Simulation summary

compound  symmetry  theory  result
orthorhombic Tm3S4  #65  r2SCAN+rVV10, for the best-conducting or the mean polarisation  photon energy at which transitions between bands give an ε2 of 1 for the best-conducting or the mean polarisation 3.33 eV; energy of the lowest plasmon for the best-conducting or the mean polarisation 1.72 eV
tetragonal BaAgO2  #123  r2SCAN, for the best-conducting or the mean polarisation  photon energy at which transitions between bands give an ε2 of 1 for the best-conducting or the mean polarisation 1.44 eV; energy of the lowest plasmon for the best-conducting or the mean polarisation 2.37 eV
Rb3Ga2As2  Immm  r2SCAN, for the best-conducting or the mean polarisation  photon energy at which transitions between bands give an ε2 of 1 for the best-conducting or the mean polarisation 1.81 eV; energy of the lowest plasmon for the best-conducting or the mean polarisation 0.74 eV
monoclinic Si2TeSe  #6  r2SCAN+rVV10, for the best-conducting or the mean polarisation  photon energy at which transitions between bands give an ε2 of 1 for the best-conducting or the mean polarisation 0.47 eV
CaMgSn  Pnma  r2SCAN, for the best-conducting or the mean polarisation  photon energy at which transitions between bands give an ε2 of 1 for the best-conducting or the mean polarisation 0.87 eV
rhombohedral Bi3GeSe6  #146  r2SCAN, for the best-conducting or the mean polarisation  photon energy at which transitions between bands give an ε2 of 1 for the best-conducting or the mean polarisation 0.40 eV
trigonal InSn2Te3  #164  r2SCAN, for the best-conducting or the mean polarisation  photon energy at which transitions between bands give an ε2 of 1 for the best-conducting or the mean polarisation 0.33 eV
MgGa5O8  F-43m  r2SCAN, for the best-conducting or the mean polarisation  photon energy at which transitions between bands give an ε2 of 1 for the best-conducting or the mean polarisation 1.28 eV; energy of the lowest plasmon for the best-conducting or the mean polarisation 1.16 eV